First-principles data

Calculations on K$_{2}$CdGeSe$_{3}$S [P2] with HSE06 hybrid DFT yield a ΔE$_{f}$ of -0.9 eV atom⁻¹.
With SevenNet-0 (machine-learned potential), we obtain for TiWCo$_{9}$Cu [R3m] a ΔE$_{f}$ of 0.0 eV atom⁻¹.
Calculations on Ca$_{4}$N$_{2}$HBr [R-3m] with r2SCAN meta-GGA yield a ΔE$_{f}$ of -1.3 eV atom⁻¹.
With HSE06 hybrid DFT, we obtain for AuSbTe$_{2}$ [Cmmm] a ΔE$_{f}$ of 0.0 eV atom⁻¹.
With r2SCAN meta-GGA, we obtain for Cu$_{3}$AgZn$_{2}$Si$_{2}$S$_{8}$ [C2] a ΔE$_{f}$ of -0.6 eV atom⁻¹.
With r2SCAN meta-GGA, we obtain for Al$_{6}$Pd$_{5}$Ni [Immm] a ΔE$_{f}$ of -0.8 eV atom⁻¹.
With r2SCAN meta-GGA, we obtain for La3S4 [I-43d] (remark: doubtful: it includes the strain energy of another functional's geometry) a ΔE$_{f}$ of -2.5 eV atom⁻¹. As measured, it has a formation enthalpy of -401 kcal/mol (298 K).
Calculations on Co3Sn2S2 [R-3m] with PET-OMat-S (machine-learned potential) yield a ΔE$_{f}$ of -0.4 eV atom⁻¹.
With rev-vdW-DF2, we obtain for HfWSnS$_{6}$ [Cm] a ΔE$_{f}$ of -0.9 eV atom⁻¹.
With DFT (PBEsol), we obtain for ZrPdAuTl [F-43m] a ΔE$_{f}$ of -0.4 eV atom⁻¹.
With r2SCAN meta-GGA, we obtain for Zr$_{2}$Ag$_{2}$Tl$_{3}$Sn [Fmmm] a ΔE$_{f}$ of -0.1 eV atom⁻¹.
Calculations on CsVCl6 [F-43m] with DFT (PBEsol) yield a ΔE$_{f}$ of -1.3 eV atom⁻¹.
Calculations on TaP [Cmcm] with PET-MAD-S 1.6 (machine-learned potential) yield a ΔE$_{f}$ of -0.6 eV atom⁻¹.
Calculations on triclinic ordered AuN2Te0.5Se0.5 [P-1] (P-1 chemical order, 100% hetero-pairs) with r2SCAN+D3(BJ) yield a ΔE$_{f}$ of 0.0 eV atom⁻¹.
Calculations on ordered LaNiSn$_{0.5}$Si$_{0.5}$As [P4mm] with DFT (PBEsol) yield a ΔE$_{f}$ of -0.8 eV atom⁻¹.
With r2SCAN meta-GGA, we obtain for InSb [Cmcm] a ΔE$_{f}$ of -0.1 eV atom⁻¹. Measurements on InSb (F-43m) find a formation enthalpy of -30.5 kJ/mol (298.15 K).
With PET-OMAD-S (machine-learned potential), we obtain for ordered Cd$_{0.4}$Hg$_{0.2}$Mg$_{0.4}$S$_{0.8}$Se$_{0.2}$ [C2] (C2 site ordering, fraction of unlike pairs = 50%) a ΔE$_{f}$ of -0.8 eV atom⁻¹.
With DFT-LDA, we obtain for Y$_{2}$MgAl [P4/mmm] a ΔE$_{f}$ of -0.3 eV atom⁻¹.
With HSE06 hybrid DFT, we obtain for FePt$_{2}$Ni$_{6}$ [C2/m] (remark: doubtful: it includes the strain energy of another functional's geometry) a ΔE$_{f}$ of -0.2 eV atom⁻¹.
With PET-OMat-S (machine-learned potential), we obtain for V$_{3}$Ta$_{2}$Al [P4/mmm] a ΔE$_{f}$ of -0.1 eV atom⁻¹.
Calculations on Fe$_{3}$Pt$_{2}$Co$_{3}$ [P-4m2] with SevenNet-l3i5 (machine-learned potential) yield a ΔE$_{f}$ of -0.2 eV atom⁻¹.
Calculations on ordered Ba$_{0.5}$Sr$_{0.5}$Ca$_{2}$PAs [I4mm] with r2SCAN meta-GGA yield a ΔE$_{f}$ of -1.2 eV atom⁻¹.
Calculations on TiNi$_{5}$ [C2/m] with DFT (PBEsol) yield a ΔE$_{f}$ of -0.3 eV atom⁻¹.
Calculations on Zr$_{2}$PdMn$_{3}$Al$_{2}$ [P3m1] with DFT (PBEsol) yield a ΔE$_{f}$ of -0.2 eV atom⁻¹.